DFT results

With r²SCAN, we obtain for NiCoSi4 (R-3m) a bulk modulus of 188 GPa.
With r2SCAN+rVV10, we obtain for huntite-type neodymium gallium borate a bulk modulus of 197 GPa.
With r²SCAN, we obtain for NiSb2 (Pnnm) a bulk modulus of 96 GPa.
Calculations on As4S (Pmma) with r²SCAN yield a bulk modulus of 21 GPa.
Calculations on Rb2Te (P63/mmc) with r²SCAN yield a bulk modulus of 14 GPa.
Calculations on AlRb2H5 (Pnma) with r²SCAN yield a bulk modulus of 22 GPa.
With PBEsol, we obtain for Nb4O5 (P42/nmc) a bulk modulus of 248 GPa.
With r²SCAN, we obtain for NiFeV6 (Pm-3) a bulk modulus of 199 GPa.
With r²SCAN, we obtain for MnNi2 (P4/mmm) a bulk modulus of 176 GPa.
Calculations on CsAlS2 (C2/c) with r²SCAN yield a bulk modulus of 17 GPa.
Calculations on Ta2O9Te2 (P21/c) with r²SCAN yield a bulk modulus of 53 GPa.
Calculations on Cr3Ta2B4 (P21/c) with r²SCAN yield a bulk modulus of 308 GPa.